Computed values

When LiLaGeO4 [I-4] is calculated with r²SCAN, the theoretical energy band gap is 5.1 eV.
When BeEu₂Si₂Zn [P6̄m2, #187] is calculated with r²SCAN, the E_form is -0.5 eV per atom.
We ran HSE on AsLi₃Se₄ [P4̄3m, #215] and found that its theoretical energy band gap is 1.0 eV.
When SmMgTl [P-62m] is calculated with GGA-PBE, the E_form is -0.4 eV per atom.
We ran r²SCAN on PbSeTe₃Zr₅ [P1, #1] (no spin) and found that its average volume per atom is 24 Å³ per atom.
When AgF₆KPd [F4̄3m, #216] is calculated with r²SCAN, the mass per unit volume is 4.78 g cm⁻³, the signed distance to the hull of all other phases (positive above) is 45 meV atom⁻¹ and the cohesive energy is 3.30 eV per atom.
We ran r²SCAN on NiVO3 [C2/m] and found that its magnetization M is 0.0 μB/atom.
When AgMnF6 [P-1] is calculated with r2SCAN+U, the magnetization M is 0.2 μB/atom.